Calculated properties

Within r2SCAN, interstitial O atom in the vicinity of the a-HfO<sub>2</sub>/a-InGaZn<sub>4</sub>O<sub>7</sub> interface (0.3 Å into the amorphous HfO2 from interface 2, bonded to 1 O at charge +2, bonded to 1 Hf + 1 In + 1 Zn at charge -2) (remark: one site in one model; a metastable level in HSE06; the glass itself may hold the carrier; includes a wider rearrangement of the stack; not converged with the cell's size; the same calculation in HSE06 missed its lab check) is found to have a transition level above valence band of amorphous InGaZn4O7 (-1/-2) of 0.95 eV.

Within HISS, interstitial Cu atom in the vicinity of the a-Al<sub>2</sub>O<sub>3</sub>/a-InGaZn<sub>4</sub>O<sub>7</sub> interface (1.8 Å into the amorphous Al2O3 from interface 1, bonded to 4 O at charge +3, bonded to 4 O at charge +1) (remark: one site in one model; not converged with the cell's size; the same calculation in HSE06 missed its lab check) is found to have a transition level above valence band of amorphous InGaZn4O7 (+2/+1) of 2.66 eV.